DFT results

According to RPBE, ScGaInN$_3$ (space group Pm, #6) (remark: doubtful: it includes the strain energy of another functional's geometry) has an energy of mixing from Sc2InN3 and Ga2InN3 in the P21/m structure of 57.12 meV/atom.